First-principles data

Q: What does optB86b-vdW give for a 5-layer stack of WS2 in AbA CaC BcB CbC BaB stacking (sites lettered from the bottom, anions in capitals) (remark: not checked against measurements)?
A: The ΔV (electrostatic potential averaged over atomic sites, layer 2 − layer 1, counted from the bottom) is 64.4 mV, the ΔV (electrostatic potential averaged over atomic sites, layer 3 − layer 2, counted from the bottom) is 57.2 mV, the ΔV (electrostatic potential averaged over atomic sites, layer 4 − layer 3, counted from the bottom) is -0.1 mV and the ΔV (electrostatic potential averaged over atomic sites, layer 5 − layer 4, counted from the bottom) is -63.8 mV.

Task: estimate the rev-vdW-DF2 with spin-orbit coupling result for a 5-layer stack of WSe2 in AbA CaC AcA CbC BcB stacking (sites lettered from the bottom, anions in capitals) (remark: not checked against measurements).
Answer: ΔV (electrostatic potential averaged over atomic sites, layer 2 − layer 1, counted from the bottom) 60.0 mV, ΔV (electrostatic potential averaged over atomic sites, layer 3 − layer 2, counted from the bottom) 0.1 mV, ΔV (electrostatic potential averaged over atomic sites, layer 4 − layer 3, counted from the bottom) -51.1 mV and ΔV (electrostatic potential averaged over atomic sites, layer 5 − layer 4, counted from the bottom) -10.7 mV

Q: What does r2SCAN+rVV10 give for a 5-layer stack of MoS2 in AbA CaC AbA BcB CbC stacking (bottom-up stacking notation, uppercase anions) (remark: not checked against measurements)?
A: The ΔV (electrostatic potential averaged over atomic sites, layer 2 − layer 1, counted from the bottom) is 61.8 mV, the 2D electron density gained by layer 2 from layer 1 beneath it is -1.81 ×10¹² cm⁻², the ΔV (electrostatic potential averaged over atomic sites, layer 3 − layer 2, counted from the bottom) is -55.4 mV, the 2D electron density gained by layer 3 from layer 2 beneath it is 1.80 ×10¹² cm⁻², the ΔV (electrostatic potential averaged over atomic sites, layer 4 − layer 3, counted from the bottom) is -57.0 mV and the 2D electron density gained by layer 4 from layer 3 beneath it is 1.78 ×10¹² cm⁻².

Task: estimate the HSE06 on r2SCAN+rVV10 geometries result for a 4-layer stack of MoSi2N4 in AbBcBbA BcCaCcB AbBcBbA BcCaCcB stacking (bottom-up stacking notation, uppercase anions) (remark: not checked against measurements).
Answer: ΔV (electrostatic potential averaged over atomic sites, layer 2 − layer 1, counted from the bottom) 125.7 mV, ΔV (electrostatic potential averaged over atomic sites, layer 3 − layer 2, counted from the bottom) -121.8 mV and ΔV (electrostatic potential averaged over atomic sites, layer 4 − layer 3, counted from the bottom) 119.0 mV